Relaxed structures from a DFT study of Al(CH3)I adsorbed on Al-terminated D023-ZrAl3(110)

They can include metastable forms and reference structures, such as a clean host or a free molecule. Learned potentials proposed many of the starting structures, and made any amorphous part.

A slab (Al67CH3IZr18), relaxed in rev-vdW-DF2 with the first 48 atoms held:
90
Lattice="12.1265 0 0 -0.2084 12.1247 0 0 0 25" pbc="T T F"
Al 6.063 0 6
Al 0.993 1.01 6
Al 8.05 2.021 6
Al 2.979 3.031 6
Al 10.036 4.042 6
Al 4.966 5.052 6
Al -0.104 6.062 6
Al 6.952 7.073 6
Al 1.882 8.083 6
Al 8.938 9.094 6
Al 3.869 10.104 6
Al 10.925 11.114 6
Al 3.529 0.505 7.417
Zr 10.662 1.439 7.417
Zr 5.437 2.602 7.417
Al 0.444 3.537 7.417
Al 7.502 4.546 7.417
Zr 2.508 5.481 7.417
Zr 9.41 6.644 7.417
Al 4.416 7.579 7.417
Al 11.474 8.588 7.417
Zr 6.481 9.523 7.417
Zr 1.256 10.685 7.417
Al 8.389 11.62 7.417
Al 6.063 0 8.834
Al 0.993 1.01 8.834
Al 8.05 2.021 8.834
Al 2.979 3.031 8.834
Al 10.036 4.042 8.834
Al 4.966 5.052 8.834
Al -0.104 6.062 8.834
Al 6.952 7.073 8.834
Al 1.882 8.083 8.834
Al 8.938 9.094 8.834
Al 3.869 10.104 8.834
Al 10.925 11.114 8.834
Zr 3.451 0.581 10.25
Al 10.584 1.516 10.25
Al 5.515 2.525 10.25
Zr 0.522 3.46 10.25
Zr 7.423 4.623 10.25
Al 2.43 5.558 10.25
Al 9.488 6.567 10.25
Zr 4.495 7.502 10.25
Zr 11.396 8.665 10.25
Al 6.403 9.599 10.25
Al 1.334 10.608 10.25
Zr 8.467 11.543 10.25
Al 8.044 2.015 11.59
Al 10.037 4.038 11.586
Al -0.102 6.059 11.591
Al 1.885 8.082 11.587
Al 3.872 10.115 11.585
Al 5.844 12.121 11.593
Al 1.006 1.026 11.726
Al 2.967 3.02 11.725
Al 4.979 5.058 11.719
Al 6.931 7.048 11.749
Al 8.948 9.097 11.696
Al 10.916 11.108 11.69
Zr 10.653 1.452 13.047
Zr 5.445 2.59 13.062
Zr 2.499 5.491 13.058
Zr 9.414 6.631 13.056
Zr 6.458 9.543 13.05
Zr 1.257 10.675 13.052
Al 7.459 4.561 13.346
Al 8.491 11.538 13.315
Al 3.473 0.562 13.415
Al 0.502 3.483 13.404
Al 4.471 7.498 13.355
Al 11.39 8.672 13.355
Al 6.085 0.035 14.246
Al 10.041 4.039 14.241
Al 12.015 6.07 14.247
Al 1.855 8.074 14.244
Al 3.786 10.11 14.225
Al 8.063 2.006 14.251
Al 1.005 1.038 14.55
Al 2.965 3.023 14.546
Al 4.993 5.06 14.552
Al 6.989 6.954 14.594
Al 8.884 8.981 14.58
Al 10.975 11.174 14.574
Al 6.121 9.436 15.726
I 9.837 10.12 16.911
C 5.787 9.426 17.663
H 4.834 8.921 17.883
H 5.728 10.451 18.059
H 6.587 8.896 18.201

A slab (Al67CH3IZr18), relaxed in rev-vdW-DF2 with the first 48 atoms held:
90
Lattice="12.1265 0 0 -0.2084 12.1247 0 0 0 25" pbc="T T F"
Al 6.063 0 6
Al 0.993 1.01 6
Al 8.05 2.021 6
Al 2.979 3.031 6
Al 10.036 4.042 6
Al 4.966 5.052 6
Al -0.104 6.062 6
Al 6.952 7.073 6
Al 1.882 8.083 6
Al 8.938 9.094 6
Al 3.869 10.104 6
Al 10.925 11.114 6
Al 3.529 0.505 7.417
Zr 10.662 1.439 7.417
Zr 5.437 2.602 7.417
Al 0.444 3.537 7.417
Al 7.502 4.546 7.417
Zr 2.508 5.481 7.417
Zr 9.41 6.644 7.417
Al 4.416 7.579 7.417
Al 11.474 8.588 7.417
Zr 6.481 9.523 7.417
Zr 1.256 10.685 7.417
Al 8.389 11.62 7.417
Al 6.063 0 8.834
Al 0.993 1.01 8.834
Al 8.05 2.021 8.834
Al 2.979 3.031 8.834
Al 10.036 4.042 8.834
Al 4.966 5.052 8.834
Al -0.104 6.062 8.834
Al 6.952 7.073 8.834
Al 1.882 8.083 8.834
Al 8.938 9.094 8.834
Al 3.869 10.104 8.834
Al 10.925 11.114 8.834
Zr 3.451 0.581 10.25
Al 10.584 1.516 10.25
Al 5.515 2.525 10.25
Zr 0.522 3.46 10.25
Zr 7.423 4.623 10.25
Al 2.43 5.558 10.25
Al 9.488 6.567 10.25
Zr 4.495 7.502 10.25
Zr 11.396 8.665 10.25
Al 6.403 9.599 10.25
Al 1.334 10.608 10.25
Zr 8.467 11.543 10.25
Al 6.061 0 11.586
Al 8.05 2.02 11.586
Al 10.039 4.045 11.587
Al 12.02 6.052 11.607
Al 1.873 8.084 11.568
Al 3.867 10.107 11.586
Al 1.005 1.023 11.722
Al 2.963 3.02 11.72
Al 4.976 5.065 11.713
Al 6.943 7.065 11.711
Al 8.961 9.108 11.74
Al 10.912 11.098 11.721
Zr 2.502 5.499 13.043
Zr 1.265 10.683 13.049
Zr 10.652 1.436 13.061
Zr 5.439 2.593 13.052
Zr 9.425 6.607 13.065
Zr 6.48 9.526 13.058
Al 11.441 8.621 13.346
Al 3.461 0.575 13.422
Al 0.488 3.509 13.424
Al 7.414 4.602 13.365
Al 4.463 7.532 13.37
Al 8.455 11.553 13.411
Al 8.038 2.006 14.243
Al 10.014 3.975 14.229
Al 1.914 8.104 14.215
Al 3.872 10.116 14.239
Al 5.853 12.122 14.241
Al -0.04 6.101 14.364
Al 0.998 1.025 14.548
Al 2.961 3.039 14.545
Al 4.96 5.072 14.532
Al 6.898 7.105 14.519
Al 8.94 9.082 14.586
Al 10.915 11.069 14.557
Al 9.418 6.249 15.849
I 11.895 6.534 17.109
H 7.415 5.242 17.171
C 8.389 5.679 17.442
H 8.959 4.931 18.015
H 8.206 6.538 18.109

A slab (Al67CH3IZr18), relaxed in rev-vdW-DF2 with the first 48 atoms held:
90
Lattice="12.1265 0 0 -0.2084 12.1247 0 0 0 25" pbc="T T F"
Al 6.063 0 6
Al 0.993 1.01 6
Al 8.05 2.021 6
Al 2.979 3.031 6
Al 10.036 4.042 6
Al 4.966 5.052 6
Al -0.104 6.062 6
Al 6.952 7.073 6
Al 1.882 8.083 6
Al 8.938 9.094 6
Al 3.869 10.104 6
Al 10.925 11.114 6
Al 3.529 0.505 7.417
Zr 10.662 1.439 7.417
Zr 5.437 2.602 7.417
Al 0.444 3.537 7.417
Al 7.502 4.546 7.417
Zr 2.508 5.481 7.417
Zr 9.41 6.644 7.417
Al 4.416 7.579 7.417
Al 11.474 8.588 7.417
Zr 6.481 9.523 7.417
Zr 1.256 10.685 7.417
Al 8.389 11.62 7.417
Al 6.063 0 8.834
Al 0.993 1.01 8.834
Al 8.05 2.021 8.834
Al 2.979 3.031 8.834
Al 10.036 4.042 8.834
Al 4.966 5.052 8.834
Al -0.104 6.062 8.834
Al 6.952 7.073 8.834
Al 1.882 8.083 8.834
Al 8.938 9.094 8.834
Al 3.869 10.104 8.834
Al 10.925 11.114 8.834
Zr 3.451 0.581 10.25
Al 10.584 1.516 10.25
Al 5.515 2.525 10.25
Zr 0.522 3.46 10.25
Zr 7.423 4.623 10.25
Al 2.43 5.558 10.25
Al 9.488 6.567 10.25
Zr 4.495 7.502 10.25
Zr 11.396 8.665 10.25
Al 6.403 9.599 10.25
Al 1.334 10.608 10.25
Zr 8.467 11.543 10.25
Al 8.049 2.021 11.586
Al 10.038 4.042 11.586
Al -0.103 6.059 11.586
Al 1.891 8.083 11.568
Al 3.871 10.114 11.607
Al 5.852 12.121 11.588
Al 1.01 1.022 11.72
Al 2.968 3.018 11.722
Al 4.979 5.068 11.721
Al 6.93 7.058 11.739
Al 8.948 9.102 11.71
Al 10.915 11.101 11.712
Zr 2.499 5.484 13.049
Zr 1.262 10.668 13.043
Zr 10.66 1.449 13.052
Zr 5.447 2.606 13.06
Zr 9.411 6.641 13.059
Zr 6.466 9.56 13.065
Al 4.451 7.546 13.348
Al 3.485 0.533 13.422
Al 0.512 3.467 13.422
Al 7.436 4.613 13.411
Al 11.428 8.635 13.371
Al 8.476 11.566 13.363
Al 6.085 0.068 14.229
Al 8.062 2.036 14.243
Al 10.038 4.045 14.241
Al 12.019 6.051 14.239
Al 1.851 8.063 14.215
Al 3.804 10.066 14.365
Al 1.013 1.003 14.545
Al 2.974 3.017 14.548
Al 8.992 9.062 14.519
Al 10.931 11.095 14.531
Al 4.975 5.097 14.557
Al 6.951 7.084 14.585
Al 6.486 9.926 15.849
I 4.004 9.653 17.111
H 8.493 10.93 17.166
C 7.52 10.493 17.44
H 6.951 11.24 18.014
H 7.706 9.634 18.105
